Formula	Symmetry	System	Functional	Remark	Result
Ti$_2$VTa$_2$C$_5$	R$\bar{3}$m, No. 166	+0.75% biaxial strain in the (0001) plane	r2SCAN	-	strain energy 2.298 meV/atom; avg. in-plane stress (+ = tension) 4.676 GPa
InAlO$_3$	P6$_3$/mmc, No. 194	-1% biaxial strain in the (10-10) plane	r2SCAN	doubtful	directionally averaged hole effective mass (harmonic mean) 1.440 m0